DFT results

crystal	case	theory	remark	shortest bond from adsorbate O to surface Ti [Å]	largest change in O-O bond length on adsorption [Å]
O3 adsorbed on TiN(111), with a full layer of F in the places of the next N	coverage 1.08 per nm², intact	r2SCAN+rVV10	an idealized termination; at best metastable, as a reacted form is lower in r2SCAN+rVV10; a bond of the surface opens	2.03	0.165